Computed values

## film of hexagonal Cr$_{2}$AlC (0001) on tetragonal Cu$_{2}$CdGeTe$_{4}$ (110)
r2SCAN+rVV10 results
minimum interfacial distance: 2.47 angstrom
potential step due to the interface dipole: -0.04 eV

## film of orthorhombic V$_{3}$B$_{4}$ (001) on rhombohedral KBrO$_{3}$ (11$\bar{2}$0)
r2SCAN+rVV10 results
minimum interfacial distance: 1.84 angstrom
potential step due to the interface dipole: 0.01 eV